Computed values

compound; case; method; remark; net molecular charge (Bader) [e]; largest bond distance within the molecule [angstrom]; max. glass-atom displacement [angstrom]; glass-network distortion energy ΔE_dist [eV]
amorphous SiO2 structure of typical density obtained via bond-switching moves; one CO2 molecule, static geometry at the minimum-energy site of one simulation cell, centre 3.04 Å from the closest atom of the guest-free glass, closest contact C···O = 3.04 Å; r2SCAN+rVV10; the glass is a bond-switching model; -0.02; 1.171; 0.07; 0.01